Rb₃KAg₂Sb₂ in Pm / r²SCAN+rVV10 / E_f: -0.47 eV per atom
Mg4CuZn2 in R-3m / DFT-r2SCAN / E_f: -0.03 eV per atom
MgI₂·H₂O in Pnma / r²SCAN+rVV10 / E_f: -1.19 eV per atom
AgPdInO₄ in Imma / DFT-r2SCAN / E_f: -0.89 eV per atom
HfNiCuAl in P-6m2 / DFT-r2SCAN / E_f: -0.51 eV per atom
PdGa₂I₆Br₂ in C2/m / r²SCAN+rVV10 / E_f: -0.56 eV per atom
C₂₂H₃₆N₂O₈S₂ in P-1 / r²SCAN+rVV10 / E_f: -0.34 eV per atom
ScPtZn₂ in Pmmn / DFT-r2SCAN / E_f: -0.76 eV per atom
PbSn₄S₈ in R-3m / r²SCAN+rVV10 / E_f: -0.47 eV per atom
KCd₂Zn₂P₃ in R-3m / DFT-r2SCAN / E_f: -0.36 eV per atom
Zr₂PdAl₃ in R-3m / DFT-r2SCAN / E_f: -0.75 eV per atom
Sr₂PtIn₆ in P-3m1 / DFT-r2SCAN / E_f: -0.53 eV per atom
Ti₂Ru₃Si in Cmmm / DFT-r2SCAN / E_f: -0.86 eV per atom
Y4SiPTe2 in P2/m / r²SCAN+rVV10 / E_f: -1.58 eV per atom
AgInZrSe₃ in P2₁/m / r²SCAN+rVV10 / E_f: -0.89 eV per atom
Ca₃Zn₂Ga in P-3m1 / DFT-r2SCAN / E_f: -0.33 eV per atom
SnSb (tin antimonide) in I4mm / r²SCAN+rVV10 / E_f: -0.01 eV per atom
FeNiIrZn in I-4m2 / DFT-r2SCAN / E_f: -0.22 eV per atom
SrLaON in Pmma / DFT-r2SCAN / E_f: -2.16 eV per atom
La₅Y in Cmmm / DFT-r2SCAN / E_f: 0.01 eV per atom
Fe₃RhSb₈ in P2/m / DFT-r2SCAN / E_f: -0.06 eV per atom
ZrMnAl in Amm2 / DFT-r2SCAN / E_f: -0.42 eV per atom
C30H24CoN8O10 in P-1 / r²SCAN+rVV10 / E_f: -0.26 eV per atom
MgZrAl in P-62m / DFT-r2SCAN / E_f: -0.25 eV per atom
Ti₄In₃Ga in P4/mmm / DFT-r2SCAN / E_f: -0.32 eV per atom
C13H16N4O2 in P-1 / r²SCAN+rVV10 / E_f: -0.23 eV per atom
C₅H₈IN₃ in P2₁/c / r²SCAN+rVV10 / E_f: -0.11 eV per atom
Sc₄Co₂RhGa in R-3m / DFT-r2SCAN / E_f: -0.59 eV per atom
Ag2MgCl6 in P21/c / r²SCAN+rVV10 / E_f: -1.10 eV per atom
AgIn₅ in Cmmm / DFT-r2SCAN / E_f: 0.03 eV per atom
TmPaSe₄ in C2/m / r²SCAN+rVV10 / E_f: -1.76 eV per atom
LuOBr (lutetium oxybromide) in P4/nmm / r²SCAN+rVV10 / E_f: -3.18 eV per atom